Simulation summary

| crystal | symmetry | system | method | remark | average local moment magnitude [Bohr magnetons] | largest absolute magnetic moment on any atom [Bohr magnetons] |
|---|---|---|---|---|---|---|
| trinickel aluminide (Ni₃Al) | Pm-3m, #221 | randomly distributed substitutional Al on Ni sites, 8% Ni-site defects, equivalent to 5.8 in every 100 lattice sites, spins initialized ferromagnetically | PBEsol | any ferromagnetism of this host is weak, and may not be real | 0.01 | 0.09 |